Calculated properties

Ga4Al2As5N [Pm] was studied in PW91 (remark: doubtful: it includes the strain energy of another functional's geometry), where its excess enthalpy over a mechanical mixture of Pm Ga2AlN3 and Pm Ga2AlAs3 equals 110.4 meV per atom.